With hybrid DFT (HSE06), we obtain for Ti-site Mn in ramsdellite-type TiO2 (1 out of 16) a substitution energy of 4.80 eV.
Calculations on a neutral native Hf interstitial in trigonal HfZrTaS6 (space group P312, no. 149) (periodic cell with 27 atoms) with r2SCAN+D3(BJ) yield a density of states within about 0.4 eV of the Fermi level of 0.393 states/eV per atom.
With DFT (r2SCAN), we obtain for trigonal Rb2AgCoCl6(10-10) (space group P-3m1, no. 164) (d_slab = 11.8 Å) an electron affinity of 4.03 eV.
Calculations on the (001) surface of Ti3Cr2N5 (space group Immm) (21.9 Å film) with DFT (r2SCAN) yield a work function of 3.38 eV.
With hybrid DFT (HSE06), we obtain for Mg-site Cd in tetragonal MgNi2AuN (space group P4/mmm, no. 123) (1 out of 6) a density of states within about 0.4 eV of the Fermi level of 0.348 states/eV per atom.
Calculations on Be substituting for Sn in Au5Sn (space group R32) (1 in 4) with DFT (r2SCAN) (remark: doubtful) yield a substitution energy of 0.22 eV.
With DFT (PBEsol), we obtain for AlB2-type ScB2(10-11) (space group P6/mmm, no. 191) (d_slab = 8.5 Å) a work function of 3.86 eV. In experiments on ScB2 (P6/mmm), the work function is 2.8 eV (Richardson value, stabilized emission, A = 4.6 A/cm2/K2, thermionic emission).
Calculations on tetragonal Hf2MnRh(110) (space group P4/mmm, no. 123) (d_slab = 4.5 Å) with hybrid DFT (HSE06) (remark: doubtful: it includes the strain energy of another functional's geometry) yield a surface energy of 1.68 J/m².
With rVV10, we obtain for a nanosheet of rhombohedral MgS2C2O6F6 (space group R-3, no. 148) (number of layers: 2) an ionization potential of 8.08 eV.
Calculations on neutral He in an interstitial position in monoclinic RbAgInCl6 (space group C2, no. 5) (27-atom cell, chemical potentials of the pure elements) with hybrid DFT (HSE06) (remark: doubtful: it includes the strain energy of another functional's geometry) yield a formation energy of 0.08 eV.
Calculations on monoclinic WCo4Rh4 (space group Cm, no. 8) with MACE-MPA-0 (machine-learned potential) yield a shear modulus (Hill average) of 115.7 GPa, a Young's modulus (Hill average) of 298.8 GPa, a highest zone-centre vibration of the computed cell of 230.2 cm⁻¹, a Poisson's ratio (Hill average) of 0.291, a longitudinal speed of sound in a polycrystal of 5.779 km/s and a transverse speed of sound in a polycrystal of 3.138 km/s.
With MACE-MPA-0 (machine-learned potential), we obtain for monoclinic ordered Zn0.625Cd0.375S0.25Se0.5Te0.25 (space group Cm, no. 8) a transverse speed of sound in a polycrystal of 1.922 km/s and an elastic Debye temperature of 214.7 K.
Calculations on a neutral missing Pt atom in tetragonal MgPt2Al (space group I4/mmm, no. 139) (32-atom cell, chemical potentials of the pure elements) with TM yield a formation energy of 2.35 eV.
Calculations on cubic HfS2(001) (space group Fd-3m, no. 227) (d_slab = 10.2 Å) with r2SCAN+D3(BJ) yield a surface energy of 0.76 J/m².
With DFT (r2SCAN), we obtain for orthorhombic Au5Cu(100) (space group Cmmm, no. 65) (d_slab = 9.8 Å) a work function of 4.94 eV.
With HSE12s, we obtain for orthorhombic SrCaMgPBi (space group Cmc21, no. 36) a calculated band gap of 1.22 eV.